Calculated properties

| compound | system | functional | Wiberg bond order between the central Ge and the leaving H | IAO net charge q(Ge) of the central atom [e] | leaving-hydrogen IAO charge [e] | Wiberg index of the developing Ge···O bond |
|---|---|---|---|---|---|---|
| the transition state in the aqueous cleavage of the Ge-H bond of GeH(GeH3)2-H (a cluster model of germanium) by water | no further explicit waters, etchant at 1 mol/L, direct path with no adduct; at this point: Ge-O forms, Ge-H breaks and H transfer | ωB97M-V/SMD//B3LYP-D4 | 0.30 | 0.42 | -0.44 | 0.43 |